Simulation summary

crystal & space group & case & method & result \\
\hline
GeSi₃O₈ & C2/m, monoclinic & (100) biaxial strain, ε = -1% & DFT (PBEsol) & longest Ge bond length in the first coordination shell 1.896 angstrom; out-of-plane strain ε⊥ for the (100) orientation 0.999 % \\
Zr4GeSb7 & Pm & +0.8% biaxial strain in the (001) plane & r2SCAN meta-GGA & longest Ge bond length in the first coordination shell 3.097 angstrom; out-of-plane strain ε⊥ for the (001) orientation -0.447 % \\